DFT results

Q: What does r2SCAN give for an O atom (bonded to 1 In and 2 Ga; 3.43 Å from the defect) at an O vacancy (charge 0; the missing O was bonded to 1 In and 2 Ga; nearest metals Ga at 1.7 Å, In at 2.0 Å, Ga at 2.1 Å, Ga at 3.0 Å and Zn at 3.3 Å) in a-InGaZnO$_{4}$ (cooling rate 270 K/ps) (remark: such values missed their lab check; a learned potential made the glass)?
A: The quadrupole coupling C_Q of ¹⁷O is 4.67 MHz and the field-gradient asymmetry η is 0.29.

Task: estimate the transition-state theory on HSE06-D3(BJ)//r²SCAN+rVV10 result for bis(ethylcyclopentadienyl)ruthenium adsorbed on a full inhibitor layer of (dimethylamino)trimethylsilane (bound by SiMe3(NMe2) + H* → SiC3H9* + C2H7N; 2.8 per nm²) on non-crystalline SiO$_{2}$ with 4.1 surface OH groups per square nanometer (lateral cell area 1.45 nm², under 10 Pa of gas) (remark: not checked against measurements; one patch of a glass that a learned potential made; the slab has a lower form; with estimated vibrations).
Answer: log10 of the equilibrium fractional coverage by the intact molecule, ignoring reactions (250 °C) -8.5